Simulation summary

tetragonal GaAl₂N₃ [I4̄m2] / DFT-PBEsol / lowest optical phonon at the zone centre (negative if imaginary): 210.6 cm⁻¹ / mean lattice thermal conductivity at 300 K: 118.8 W/(m K) / lattice thermal conductivity across the c axis at 300 K: 142.3 W/(m K) / mean lattice thermal conductivity at 300 K with a single isotope of each element: 124.3 W/(m K)
rhombohedral ZnZrO₃ (zinc zirconate) [R3̄] / rigid-ion Morse (force field) / volume: 11.7 Å³/atom